[r2SCAN] Ti3V3Ge5 (C2/m): formation energy from the elements = -0.59 eV/atom
[r2SCAN] Ba2RuO3 (Immm): minimum Ru–O interatomic distance = 1.96 angstrom, minimum Ba–O interatomic distance = 2.68 angstrom